When ordered In0.6Ga0.4N (C2/m) is calculated with r2SCAN meta-GGA, the atomic volume is 11.4 A^3/atom.